* In6As5Sb (Cm), (010) surface, 19.6 Å film: DFT-PBEsol electron affinity 4.44 eV
* SnGeSeTe (Pm), sheet, 1 layer: DFT (LDA) (remark: doubtful) electron affinity 3.61 eV
* Co1 Pd1 Si2(001) (P2$_{1}$), 4.6 Å thick: DFT-PBEsol density of states within about 0.2 eV of the Fermi level 0.520 states/eV per atom
* S4 Sn1 Ta1 (P2/m), 2D sheet, 1-layer: DFT (LDA) density of states within about 0.2 eV of the Fermi level 0.414 states/eV per atom